## orthorhombic GeSe, Ni interstitial, using elemental reference phases for the atomic chemical potentials
HSE06 results
remark: a lower state may be missing; a hybrid suits this metal reservoir poorly; not checked against measurements
charge-state +2 formation energy (E$_F$ at the VB maximum): -0.46 eV
charge-state +1 formation energy (E$_F$ at the VB maximum): -0.13 eV

## Ga7AlAs8 (F-43m), P on Al's site, an ordered alloy, in the growth that favours it most, with chemical potentials relative to the elements of -0.24 eV for P and -1.25 eV for Al
r2SCAN with HSE06 band edges results
remark: not checked against measurements
charge-state +2 formation energy (E$_F$ at the VB maximum): 0.69 eV
charge-state +1 formation energy (E$_F$ at the VB maximum): 1.30 eV
charge-state 0 formation energy (E$_F$ at the VB maximum): 2.31 eV
charge-state -1 formation energy (E$_F$ at the VB maximum): 3.83 eV
formation energy ΔE$_f$ with the Fermi level at the center of the bandgap: 2.05 eV

## ordered AlSb$_{0.75}$As$_{0.25}$ (P-43m, cubic), Co-for-Al substitution, ordered alloy, at the chemical-potential limit that minimizes the defect formation energy, μ_Co = -0.6 eV and μ_Al = -0.47 eV referenced to the elements
r2SCAN+rVV10 with HSE06 band edges results
remark: the defect may not keep this charge in a larger cell; not checked against measurements
charge-state +2 formation energy (E$_F$ at the VB maximum): 3.07 eV

## Zn$_2$SnO$_4$ (zinc tin oxide) (P4$_1$22, tetragonal), Cd-for-Zn substitution, 4c site, 4 O neighbors, mean distance 1.99 Å, chemical potentials giving the lowest formation energy: Δμ(Cd) = -1.52 eV, Δμ(Zn) = -2.18 eV (elemental references)
r2SCAN with HSE06 band edges results
remark: not checked against measurements
charge-state 0 formation energy (E$_F$ at the VB maximum): 0.11 eV
formation energy ΔE$_f$ with the Fermi level at the center of the bandgap: 0.11 eV

## rhombohedral LaAlO$_3$ (R-3c, rhombohedral), Zn interstitial, best-case growth conditions for incorporation, μ_Zn = 0 eV with the elemental standard state as zero
r2SCAN with HSE06 band edges results
remark: a lower state may be missing; the defect may not keep this charge in a larger cell; not checked against measurements
charge-state -2 formation energy (E$_F$ at the VB maximum): 20.00 eV

## B1 PbSe, Ag interstitial, best-case growth conditions for incorporation, μ_Ag = 0 eV with the elemental standard state as zero
r2SCAN+rVV10 with HSE06 band edges results
remark: a lower state may be missing; not checked against measurements
charge-state +1 formation energy (E$_F$ at the VB maximum): 0.72 eV
formation energy ΔE$_f$ with the Fermi level at the center of the bandgap: 1.08 eV

## monoclinic ZrO$_2$, Ta interstitial, using elemental reference phases for the atomic chemical potentials
HSE06 results
remark: a lower state may be missing; a hybrid suits this metal reservoir poorly; not checked against measurements
charge-state 0 formation energy (E$_F$ at the VB maximum): 5.47 eV
charge-state -1 formation energy (E$_F$ at the VB maximum): 10.19 eV

## ordered Mg$_{0.5}$Zn$_{0.5}$O (Pmc2$_1$, orthorhombic), Ag interstitial, atomically ordered alloy, growth limit most favourable to defect formation, silver chemical potential of 0 eV measured from the element
r2SCAN with HSE06 band edges + a hydrogenic model with r2SCAN's band mass results
remark: a lower state may be missing; not checked against measurements
charge-state 0 formation energy (E$_F$ at the VB maximum): 5.06 eV

## ordered Ga$_{0.75}$Al$_{0.25}$P (P-43m, cubic), N-for-P substitution, ordered alloy, at the chemical-potential limit that minimizes the defect formation energy, μ_N = -1.76 eV and μ_P = 0 eV referenced to the elements
r2SCAN with HSE06 band edges results
remark: not checked against measurements
charge-state 0 formation energy (E$_F$ at the VB maximum): 2.58 eV
formation energy ΔE$_f$ with the Fermi level at the center of the bandgap: 2.58 eV

## ordered In$_{0.25}$Al$_{0.75}$P (P-43m, cubic), Au-for-In substitution, ordered alloy, at the chemical-potential limit that minimizes the defect formation energy, μ_Au = -0.06 eV and μ_In = -0.5 eV referenced to the elements
r2SCAN with HSE06 band edges results
remark: not checked against measurements
charge-state +1 formation energy (E$_F$ at the VB maximum): 1.61 eV
charge-state 0 formation energy (E$_F$ at the VB maximum): 1.97 eV
charge-state -1 formation energy (E$_F$ at the VB maximum): 3.00 eV
charge-state -2 formation energy (E$_F$ at the VB maximum): 4.47 eV
formation energy ΔE$_f$ with the Fermi level at the center of the bandgap: 1.80 eV

## BN (F-43m, cubic), Gd-for-B substitution, dopant-favourable growth limit, (Δμ_Gd, Δμ_B) = (-2.75, -1.6) eV with respect to the elements
r2SCAN with HSE06 band edges + a polaron self-interaction correction results
remark: not converged with the cell's size; the guest's 4f shell is frozen; not checked against measurements
charge-state +1 formation energy (E$_F$ at the VB maximum): 11.30 eV

## monoclinic HfO$_2$ (P2$_1$/c, monoclinic), Br-for-O substitution, Wyckoff 4e, first shell of 3 Hf + 1 O, mean neighbour distance 2.19 Å, atoms exchanged with the pure elements
HSE06 results
remark: not checked against measurements
charge-state +3 formation energy (E$_F$ at the VB maximum): 1.05 eV

## ordered Hf$_{0.5}$Zr$_{0.5}$O$_2$ (Cmmm, orthorhombic), K-for-Hf substitution, dopant-favourable growth limit, (Δμ_K, Δμ_Hf) = (-2.19, -9.21) eV with respect to the elements
r2SCAN with HSE06 band edges results
remark: the host itself is unstable; the chemical potentials are unsure; not checked against measurements
charge-state -1 formation energy (E$_F$ at the VB maximum): 8.09 eV
charge-state -3 formation energy (E$_F$ at the VB maximum): 9.51 eV
formation energy ΔE$_f$ with the Fermi level at the center of the bandgap: 1.56 eV

## hexagonal La$_2$O$_3$ (P-3m1, trigonal), Rh-for-La substitution, using elemental reference phases for the atomic chemical potentials
HSE06 results
remark: a hybrid suits this metal reservoir poorly; not checked against measurements
charge-state +4 formation energy (E$_F$ at the VB maximum): 3.65 eV

## GaAl7N8 (Cm), Se on N's site, an ordered alloy, on the 4b site with 3 Al + 1 Ga neighbours at a mean 1.90 Å, in the growth that favours it most, with chemical potentials relative to the elements of -1.11 eV for Se and -1.03 eV for N
r2SCAN with HSE06 band edges results
remark: a lower state may be missing; not converged with the cell's size; not checked against measurements
charge-state +1 formation energy (E$_F$ at the VB maximum): 1.12 eV
formation energy ΔE$_f$ with the Fermi level at the center of the bandgap: 3.74 eV

## Al$_7$BN$_8$ (Cm, monoclinic), K interstitial, atomically ordered alloy, growth limit most favourable to defect formation, potassium chemical potential of 0 eV measured from the element
r2SCAN with HSE06 band edges results
remark: a lower state may be missing; not checked against measurements
charge-state +1 formation energy (E$_F$ at the VB maximum): 2.92 eV
formation energy ΔE$_f$ with the Fermi level at the center of the bandgap: 5.46 eV